{"formula": "clean rutile SnO2(110) slab", "case": "ordered monolayer of the carboxylic acid C12H24O2 (R-COOH → RCOO* + H*, R = undecyl, H* on a surface anion), 3.11 molecules per square nanometre, with 2 in the computational cell", "xc": "BEEF-vdW on rev-vdW-DF2 geometries", "remark": "not checked against measurements; sensitive to the slab's thickness", "SAM formation energy per molecule vs the unfunctionalized surface and gas-phase precursor (negative if exothermic) [eV]": -2.70}
{"formula": "bare NiAl(110)", "case": "ordered monolayer of the phosphonic acid C2H7O3P (R-PO(OH)2 → RPO3H* + ½ H2, R = ethyl), 4.33 molecules per nm², 1 per cell", "xc": "BEEF-vdW on rev-vdW-DF2 geometries", "remark": "not checked against measurements", "SAM formation energy per molecule vs the unfunctionalized surface and gas-phase precursor (negative if exothermic) [eV]": -2.14, "work function Φ of the uncoated substrate [eV]": 4.93}